First-principles data

Within SevenNet-0 (machine-learned potential), a neutral O interstitial in ZrTi3Au4 (P4mm) (32-atom cell, from the pure elements) is found to have a formation enthalpy of -3.40 eV.